Relaxed structures from a DFT study of interstitial H near the interface of Al2SiO5 on GaN(0001)

They can include metastable forms and reference structures, such as a clean host or a free molecule. Learned potentials proposed many of the starting structures, and made any amorphous part.

A periodic cell (Al60Ga150H9N150O152Si30, charge +1), relaxed in HSE06:
551
Lattice="11.037 11.47 0 -11.92 11.47 0 0.5053 -0.5656 23.5528" pbc="T T T"
N 7.247 8.598 0.043
N -10.483 10.138 0.048
N -8.335 12.396 0.035
N 0.468 1.665 0.064
N 2.695 3.963 0.094
N -3.405 5.555 0.081
N -1.201 7.844 0.069
N -4.243 8.604 0.051
N 0.998 10.138 0.069
N -2.107 10.87 0.073
N 9.383 10.872 0.081
N 3.146 12.393 0.057
N 0.02 13.142 0.054
N 2.256 15.443 0.082
N -3.843 17.02 0.082
N -1.634 19.316 0.07
Ga 3.636 7.517 0.508
Ga 5.871 9.837 0.536
Ga -3.469 12.198 0.493
Ga 8.027 12.2 0.493
Ga -6.538 12.963 0.495
Ga 4.959 12.972 0.47
Ga -4.35 15.202 0.546
Ga 7.134 15.206 0.542
Ga 3.195 19.008 0.534
Ga -0.792 3.004 0.645
Ga 1.417 5.291 0.633
Ga -1.608 6.004 0.615
Ga -4.786 6.826 0.626
Ga 0.579 8.317 0.643
Ga -5.631 9.834 0.561
Ga -8.661 10.557 0.594
Ga 2.821 10.552 0.601
Ga -1.242 14.48 0.642
Ga -7.411 15.978 0.58
Ga 4.069 15.99 0.577
Ga 0.977 16.775 0.626
Ga -2.045 17.478 0.614
Ga -5.222 18.291 0.623
Ga -2.547 9.082 0.725
Ga -11.808 11.381 0.719
Ga -0.35 11.391 0.696
Ga -9.678 13.661 0.692
Ga 1.788 13.681 0.668
Ga 0.147 19.804 0.659
Ga -2.978 20.551 0.721
N -3.873 3.744 2.513
N 3.613 7.531 2.51
N -7.862 7.562 2.533
N -5.631 9.88 2.529
N 5.879 9.885 2.504
N -3.455 12.161 2.479
N 8.035 12.161 2.478
N -6.524 12.913 2.478
N 4.984 12.929 2.452
N -4.323 15.21 2.516
N -0.787 2.98 2.593
N 1.427 5.293 2.586
N -1.654 6.036 2.574
N -4.755 6.81 2.584
N 0.553 8.31 2.576
N -2.531 9.101 2.642
N -8.72 10.618 2.557
N 2.762 10.62 2.639
N -11.822 11.38 2.636
N -0.369 11.393 2.616
N -9.628 13.661 2.617
N 1.833 13.686 2.592
N -1.233 14.452 2.591
N -7.409 15.96 2.553
N 4.069 15.969 2.551
N 0.983 16.772 2.579
N -2.094 17.51 2.572
N -5.197 18.28 2.583
N 0.122 19.805 2.591
N -2.965 20.57 2.638
Ga 4.148 9.276 3.078
Ga 3.228 12.486 3.101
Ga 0.529 1.701 3.25
Ga -2.564 2.47 3.172
Ga 2.751 3.992 3.195
Ga -0.336 4.764 3.215
Ga -3.433 5.527 3.182
Ga -6.533 6.292 3.169
Ga 4.952 6.27 3.168
Ga 1.884 7.053 3.231
Ga -1.217 7.807 3.235
Ga -4.326 8.593 3.205
Ga 7.175 8.587 3.203
Ga -7.398 9.34 3.175
Ga -10.472 10.117 3.236
Ga 0.922 10.094 3.158
Ga -2.146 10.901 3.226
Ga 9.356 10.898 3.223
Ga -5.209 11.656 3.168
Ga 6.286 11.66 3.16
Ga -8.276 12.394 3.196
Ga 0.079 13.178 3.243
Ga -3.013 13.939 3.172
Ga -6.085 14.692 3.161
Ga 5.405 14.715 3.158
Ga 2.306 15.487 3.19
Ga -0.778 16.24 3.212
Ga -3.873 16.993 3.18
Ga 1.445 18.538 3.232
Ga -1.64 19.285 3.231
N -2.554 2.463 5.129
N -3.427 5.526 5.14
N -6.53 6.289 5.13
N 4.947 6.289 5.13
N 4.117 9.314 5.077
N -7.405 9.35 5.141
N 0.977 10.117 5.144
Ga 2.79 10.632 5.109
N -5.196 11.651 5.13
N 6.277 11.65 5.125
N 3.21 12.455 5.089
N -2.993 13.931 5.13
N -6.084 14.698 5.121
N 5.396 14.701 5.119
N -3.871 16.993 5.139
N 0.539 1.696 5.195
N 2.744 3.99 5.154
N -0.333 4.761 5.161
N 1.872 7.069 5.179
N -1.201 7.834 5.183
N -4.318 8.594 5.158
N 7.16 8.593 5.156
N -10.489 10.121 5.183
N -2.104 10.891 5.174
N 9.365 10.89 5.169
N -8.287 12.401 5.154
N 0.102 13.16 5.192
N 2.303 15.458 5.151
N -0.774 16.226 5.158
N 1.429 18.532 5.177
N -1.65 19.297 5.177
Ga 0.097 -0.09 5.827
Ga 2.312 2.207 5.809
Ga -0.79 2.976 5.786
Ga -3.876 3.739 5.764
Ga 4.512 4.504 5.769
Ga 1.433 5.268 5.795
Ga -1.659 6.036 5.778
Ga -4.77 6.8 5.766
Ga 6.711 6.797 5.765
Ga -7.834 7.568 5.793
Ga 3.644 7.555 5.797
Ga 0.562 8.337 5.837
Ga -2.553 9.1 5.798
Ga 8.931 9.098 5.793
Ga -5.649 9.866 5.787
Ga 5.846 9.868 5.789
Ga -8.721 10.618 5.817
Ga -0.345 11.386 5.84
Ga -3.438 12.16 5.793
Ga 8.046 12.161 5.791
Ga -6.527 12.923 5.776
Ga 4.968 12.931 5.777
Ga 1.863 13.688 5.809
Ga -1.234 14.448 5.786
Ga -4.322 15.205 5.763
Ga 4.071 15.982 5.769
Ga 0.99 16.744 5.792
Ga -2.101 17.505 5.773
Ga 0.117 19.812 5.824
H 2.55 10.488 7.068
N -0.786 2.976 7.735
N -3.882 3.729 7.717
N 4.501 4.509 7.721
N 1.434 5.279 7.742
N -1.65 6.035 7.719
N -4.777 6.795 7.716
N 6.701 6.797 7.716
N -7.835 7.561 7.739
N 3.642 7.566 7.742
N 8.927 9.094 7.745
N -5.655 9.868 7.74
N 5.812 9.865 7.742
N -3.427 12.158 7.742
N 8.046 12.155 7.74
N -6.541 12.931 7.723
N 4.928 12.924 7.722
N -1.222 14.441 7.736
N -4.321 15.201 7.716
N 4.058 15.976 7.722
N 0.992 16.741 7.738
N -2.091 17.506 7.715
N 0.085 -0.096 7.79
N 2.303 2.204 7.777
N 0.565 8.367 7.791
N -2.55 9.093 7.752
N -8.733 10.614 7.781
N -0.352 11.366 7.806
N 1.863 13.666 7.776
N 0.124 19.827 7.776
N 2.718 10.595 8.056
Ga -3.432 5.531 8.305
Ga -5.21 11.665 8.343
Ga -3.87 17.001 8.303
Ga 0.521 1.695 8.39
Ga -2.545 2.472 8.373
Ga 2.75 4.003 8.39
Ga -0.328 4.756 8.357
Ga -6.537 6.279 8.397
Ga 4.945 6.27 8.4
Ga 1.884 7.056 8.402
Ga -1.215 7.815 8.368
Ga -4.33 8.578 8.359
Ga 7.157 8.577 8.36
Ga -7.412 9.326 8.423
Ga -2.145 10.87 8.429
Ga 9.347 10.868 8.421
Ga 6.271 11.663 8.35
Ga -8.282 12.391 8.406
Ga 0.077 13.165 8.404
Ga -2.987 13.944 8.374
Ga -6.099 14.714 8.36
Ga 5.38 14.719 8.363
Ga 2.308 15.479 8.392
Ga -0.77 16.228 8.355
Ga 1.445 18.527 8.384
Ga -1.647 19.292 8.358
Ga 4.107 9.28 8.493
Ga -10.49 10.137 8.467
Ga 3.203 12.437 8.458
Ga 0.901 10.112 8.594
N -3.41 5.542 10.229
N -3.849 17.015 10.228
N -2.533 2.489 10.331
N -0.314 4.751 10.305
N 1.892 7.053 10.333
N -1.174 7.806 10.305
N -4.34 8.565 10.297
N 7.139 8.568 10.299
N -5.215 11.695 10.266
N 6.263 11.694 10.27
N -2.973 13.96 10.334
N -6.108 14.733 10.306
N 5.368 14.73 10.309
N -0.756 16.222 10.303
N 1.449 18.521 10.315
N -1.616 19.28 10.293
N 0.5 1.691 10.352
N 2.737 4.002 10.357
N 4.936 6.253 10.357
N -7.413 9.295 10.375
N 4.078 9.285 10.425
N -2.177 10.86 10.407
N 9.306 10.859 10.398
N -8.284 12.384 10.375
N 3.194 12.389 10.412
N 0.059 13.158 10.365
N 2.293 15.471 10.36
N 4.494 17.723 10.355
N -10.504 10.17 10.479
N 0.95 10.16 10.564
Ga -2.092 17.508 10.846
Ga 2.284 2.201 10.882
Ga -3.883 3.79 10.854
Ga -1.654 6.03 10.851
Ga -4.764 6.773 10.885
Ga 6.717 6.773 10.884
Ga -5.64 9.881 10.895
Ga 5.854 9.882 10.922
Ga -6.522 12.935 10.937
Ga 1.837 13.68 10.909
Ga -4.325 15.263 10.852
Ga 0.137 19.792 10.938
Ga -0.78 3.002 10.975
Ga 4.496 4.5 11.043
Ga 1.428 5.291 10.964
Ga 0.569 8.298 10.987
Ga -2.577 9.017 11
Ga 8.911 9.018 10.994
Ga 11.042 11.406 11.042
Ga -3.492 12.187 10.963
Ga 7.996 12.185 10.961
Ga 4.966 12.937 10.957
Ga -1.225 14.478 10.98
Ga 4.053 15.974 11.045
Ga 0.984 16.772 10.958
Ga -7.846 7.518 11.104
Ga 3.637 7.504 11.133
Ga -8.668 10.59 11.108
Ga 2.812 10.586 11.144
Ga -0.457 11.415 11.084
H -2.454 8.663 12.486
H -2.898 20.134 12.48
O -5.469 10.337 12.604
O 6.014 10.374 12.621
O 2.229 2.091 12.742
O -3.908 3.829 12.701
O -1.688 5.668 12.693
O -4.63 6.407 12.67
O -4.352 15.302 12.699
O -2.132 17.145 12.689
O -5.076 17.877 12.668
O 0.509 19.656 12.746
O 0.973 8.157 12.786
O -3.585 12.56 12.83
O 7.906 12.559 12.828
O -6.471 13.295 12.794
O 5.015 13.294 12.81
O 1.783 13.565 12.764
O -0.395 0.377 12.894
O -0.378 3.156 12.877
O 4.151 4.159 12.913
O 1.175 5.447 12.862
O 3.56 7.051 12.902
O 3.299 10.441 12.903
O -8.187 10.451 12.876
O -0.848 11.862 12.918
O -0.819 14.635 12.884
O 3.713 15.627 12.915
O 0.734 16.926 12.857
O 3.115 18.537 12.878
Al -4.817 13.739 13.415
Al 6.674 13.735 13.42
Al 0.613 1.778 13.511
Al -0.349 4.827 13.492
Al -3.285 5.431 13.502
Al 0.164 13.26 13.533
Al -0.791 16.31 13.489
Al -3.727 16.902 13.5
Al -8.062 13.713 13.601
Al 3.421 13.71 13.613
Al 2.137 6.65 13.796
Al 1.711 18.117 13.787
Al -2.433 11.666 13.891
Al 9.063 11.657 13.88
O -3.338 10.097 14.007
O 8.145 10.093 14.008
Si -5.025 10.077 14.091
Si 6.46 10.081 14.102
Si 0.554 8.81 14.207
Si 0.11 20.286 14.178
Al -5.12 7.043 14.273
Al 6.353 7.041 14.271
Si 4.27 4.767 14.442
O -10.144 10.196 14.443
Si -8.613 10.8 14.373
Si 2.867 10.798 14.396
Si 3.838 16.233 14.444
O -0.985 8.878 14.47
O 1.336 10.194 14.459
O -1.425 20.343 14.475
O -3.348 7.037 14.609
O -5.528 8.647 14.617
O 5.946 8.648 14.604
O -8.471 12.368 14.641
O -3.795 18.503 14.608
O 3.008 12.367 14.655
O 5.554 5.602 14.83
Al -2.645 8.636 14.844
Al 8.835 8.629 14.845
O 5.12 17.07 14.828
O -2.709 4.484 14.871
O -3.14 15.952 14.864
O 2.946 5.508 15.105
O 1.154 7.533 15.101
O -4.806 13.881 15.086
O 6.68 13.87 15.091
O -7.831 14.724 15.131
O 3.654 14.723 15.137
O 2.513 16.98 15.098
O 0.719 19.006 15.068
O 0.779 1.722 15.183
O -5.44 11.185 15.155
O 6.048 11.178 15.178
O 0.337 13.197 15.203
O -0.281 5.247 15.267
O -0.72 16.727 15.266
O -2.207 12.239 15.464
O 9.28 12.227 15.457
O -7.922 10.288 15.83
O 3.558 10.287 15.851
Si -1.708 4.76 16.029
Si -2.148 16.236 16.028
Al 0.098 6.755 16.45
O -2.854 9.237 16.413
O 8.608 9.225 16.415
Al -0.331 18.233 16.428
Al 1.082 0.844 16.573
Al -6.303 11.098 16.641
Al 0.641 12.312 16.588
Si -5.239 13.913 16.582
Si 6.243 13.907 16.585
Al 5.176 11.098 16.657
Al -8.274 13.872 16.742
O -6.601 12.992 16.837
O 4.878 12.99 16.845
Al 3.204 13.875 16.752
O -1.374 3.377 16.859
O -10.697 10.597 16.88
O 0.781 10.595 16.894
O -1.81 14.852 16.858
O 1.764 3.511 16.969
Al 2.772 5.038 16.966
O -1.773 6.117 16.956
Al -2.423 12.837 17.012
Al 9.055 12.82 17.007
O 1.333 14.987 16.973
Al 2.342 16.517 16.966
O -2.223 17.589 16.954
O -5.32 15.361 17.231
O 6.168 15.357 17.231
O -9.215 12.461 17.3
O 2.264 12.461 17.313
O 1.466 6.181 17.431
O -0.305 8.161 17.407
Al -8.813 10.645 17.38
Al 2.665 10.646 17.399
O 1.031 17.66 17.416
O -0.746 19.635 17.384
O -4.134 13.091 17.536
O 7.347 13.083 17.539
Al 0.229 3.246 17.699
O 4.004 3.886 17.746
O 3.894 6.617 17.707
O -4.764 6.775 17.749
Al -0.205 14.722 17.699
O 3.571 15.359 17.748
O 3.456 18.081 17.697
O 6.708 6.779 17.762
Si -3.328 9.703 17.826
Si 8.151 9.696 17.831
O -4.937 10.137 17.762
O 6.539 10.127 17.775
O -0.172 1.393 17.875
O -0.611 12.868 17.882
Si 0.405 9.434 17.98
Si -0.035 20.903 17.963
Al -3.041 6.738 18.229
O -9.443 9.061 18.182
O 2.034 9.061 18.199
O -7.258 10.804 18.201
O 4.221 10.805 18.219
O -2.545 11.191 18.226
O 8.936 11.184 18.224
Al -3.484 18.203 18.228
Al 1.979 18.801 18.447
Si -6.156 6.898 18.529
Si 5.316 6.896 18.541
Al 2.413 7.327 18.453
Al -6.367 15.55 18.601
Al 5.121 15.555 18.599
O -3.028 8.447 18.814
O 8.455 8.441 18.82
O -0.158 4.099 19.161
Al -6.032 10.06 19.21
Al 5.447 10.058 19.221
O -0.223 10.207 19.215
Al -1.167 11.625 19.248
Al 10.317 11.62 19.246
O -0.598 15.57 19.162
O -0.663 21.67 19.201
O -2.636 5.316 19.273
O -6.507 8.304 19.276
O 4.965 8.301 19.302
O -3.08 16.782 19.271
Al -4.381 13.2 19.394
Al 7.101 13.202 19.395
O -2.313 2.549 19.468
O -2.755 14.016 19.466
O 5.368 5.579 19.564
O -5.725 14.286 19.648
O 5.758 14.29 19.647
O 4.934 17.055 19.557
Si -1.709 4.093 19.662
Si -2.151 15.561 19.662
O -4.822 11.55 19.972
O 6.663 11.551 19.975
O 1.631 18.438 20.05
O 2.076 6.976 20.062
O -0.79 0.902 20.898
O -1.23 12.376 20.899
O -6.129 10.021 21.075
O 5.358 10.021 21.085
O 1.418 2.57 21.322
O -1.347 3.821 21.292
O 2.324 4.726 21.314
O -2.084 7.312 21.308
O 8.042 9.839 21.348
O -10.176 11.099 21.314
O 1.308 11.098 21.33
O -4.258 13.445 21.348
O 7.222 13.451 21.348
O 0.985 14.042 21.312
O -1.787 15.29 21.291
O 1.885 16.201 21.311
O -2.521 18.765 21.308
O -5.128 7.495 21.356
O 6.353 7.488 21.361
O -8.553 9.042 21.376
O 2.937 9.05 21.396
O -3.443 9.849 21.353
O -7.31 14.097 21.424
O 4.171 14.086 21.421
Al -2.039 2.148 21.524
Al -5.817 5.877 21.51
Al 5.666 5.865 21.51
O 0.299 6.033 21.483
Si 2.41 6.353 21.5
O 4.048 6.678 21.523
Al -6.872 8.437 21.533
Al 4.615 8.431 21.521
O 0.242 8.65 21.481
Si -4.726 10.797 21.477
Si 6.765 10.794 21.474
Al -2.483 13.618 21.527
Si -5.678 14.405 21.514
Si 5.801 14.411 21.508
O -5.219 15.946 21.505
O 6.249 15.954 21.505
O -0.133 17.505 21.484
Si 1.967 17.831 21.496
O 3.604 18.152 21.511
O -0.209 20.123 21.465
Al 0.465 4.233 21.582
Al 0.027 15.706 21.577
Al -3.551 8.134 21.703
Al 7.936 8.124 21.695
Al 0.831 0.992 21.761
Al 3.049 3.208 21.8
Si -9.958 9.594 21.826
Si 1.526 9.594 21.837
Al 0.39 12.468 21.75
Al 2.614 14.686 21.788
Si -0.602 7.317 21.867
Si -1.038 18.788 21.867
H -2.94 5.004 22.615
H -1.611 10.224 22.609
H 9.895 10.227 22.617
H -7.882 11.831 22.57
H 3.591 11.808 22.591
H -3.378 16.467 22.617
N 6.746 11.128 23.245
N -4.745 11.126 23.253
N -2.01 1.935 23.426
N 2.312 6.518 23.372
N -2.455 13.403 23.427
N -5.604 14.158 23.421
N 5.876 14.168 23.415
N 1.874 17.996 23.375
N 0.212 4.173 23.523
N -6.005 5.719 23.536
N 5.48 5.707 23.531
N -6.849 8.742 23.5
N 4.634 8.74 23.521
N -0.227 15.644 23.519
